First-principles data

[revPBE] LuVCd [No. 42]: calculated E_gap = 0.00 eV
[GGA-PBEsol] SiSn [P-6m2]: cell volume per atom = 26.9 Å³/atom
[GGA-PBE] sulphur (S) [No. 221], uniaxially strained by +1.5% along [111], zero transverse strain: average nearest-neighbour interatomic distance = 2.590 Å, d_min(S–first shell) = 2.590 Å, longest S bond length in the first coordination shell = 2.590 Å
[rev-vdW-DF2] moncheite (platinum ditelluride): density of states within about 0.2 eV of the Fermi energy = 0.429 states/eV per atom
[DFT-LDA] KNaH4N2 [Pm], at 1.5 GPa (remark: doubtful): direction-averaged hole mass mh (harmonic mean) = 1.052 m_0
[rev-vdW-DF2] CdSnSbBi [No. 25]: lattice parameter a = 4.462 Å, b lattice parameter = 5.561 Å, cell length c = 4.612 Å, crystallographic density Dx = 8.153 g/cm³, average nearest-neighbour interatomic distance = 3.053 Å, d_min(Sn–first shell) = 3.008 Å
[PET-OMAD-S (machine-learned potential)] Li3PTe4 [No. 121] (remark: doubtful: it relaxed to a cell whose proportions differ from the given one's by over 8%): elastic stiffness constant C44 = 11.88 GPa
[GGA-PBE] CdIn2GeO6 [No. 187], pressure: 5 GPa: cell volume per atom = 13.1 Å³/atom
[GGA-PBEsol] MgBiVO5 [No. 14], +2.4% isotropic strain within the (001) plane (remark: doubtful): average electron effective mass = 2.76 m_0
[r²SCAN] Co2NiSi6 [Cmmm] (remark: doubtful: it includes the strain energy of another functional's geometry): formation energy from the elements = -0.43 eV per atom
[DFT-LDA] ReNbTe4 [P3m1]: density of states within about 0.2 eV of the Fermi energy = 0.812 states/eV per atom, spin polarisation in the vicinity of the Fermi level = 24.69 %, maximum spin magnetic moment on a single atom = 0.638 Bohr magnetons
[PBE+D3(BJ)] AuAlPBr [No. 160]: lattice parameter a = 3.734 Å, cell length c = 19.99 Å, crystallographic density Dx = 6.907 g/cm³, average nearest-neighbour interatomic distance = 2.551 Å